TiH₂, (101)-oriented film, approx. thickness 8 Å, O instead of the outermost H by DFT-LDA → vacuum work function 5.34 eV
ordered PbS₀.₂Se₀.₈ (Immm), (010) face, film thickness 12.4 Å by DFT (PBEsol) → conduction band minimum below the vacuum level 3.56 eV
Ti2ZnSi (Pmmm) by PET-OMat-S (machine-learned potential) → atomic volume 15.0 A^3/atom
α-NaFeO2-type HfSrN₂ (R3̄m), (112̄0) face, film thickness 9.9 Å by PET-MAD-S 1.6 (machine-learned potential) → γ_surf 1.47 J m-2
C40 CrSi₂, (0001) face, film thickness 4.2 Å by DFT (r2SCAN) (remark: doubtful) → vacuum work function 4.35 eV; vs lab value: CrSi2 (P6222): work function 3.7 eV
MoP₂ (P6₃/mmc), vanadium dopant on a molybdenum site, 1/8 substitution by DFT (PBE) → substitution energy E_sub 0.07 eV
ZnCd₂S₂Se (P3m1), indium dopant on a zinc site (InZn), 1/4 substitution by DFT (PBE) → substitution energy E_sub 0.75 eV
BiAgPCl, sulfur dopant on a phosphorus site (SP) in a sheet, biaxial strain ε∥ = +1%, S doping level 25% by LAK (remark: doubtful) → E_vac − E_VBM 3.79 eV
ordered Hf₀.₇₅Zr₀.₂₅Se₂, 2D form by hybrid DFT (HSE06) → conduction band minimum below the vacuum level 4.85 eV
diamond-cubic Ge by DFT-LDA → density of states N(E) averaged over approximately EF ± 0.4 eV 0.031 states/eV per atom
ordered Al₀.₇₅In₀.₂₅As (P4̄3m) by DFT-LDA → calculated energy gap 1.36 eV
CuAl (R3̄m), (101̄0) face, film thickness 4.8 Å by revPBE → vacuum work function 4.14 eV